Calculated properties

We ran MACE-MPA-0 (machine-learned potential) on Al3BN2P2 (P3m1, #156) and found that its energy of formation is -0.72 eV per atom.
When Al2Pd4TiHf (P-6m2, #187) is calculated with hybrid DFT (HSE06), the computed band gap is 0.00 eV.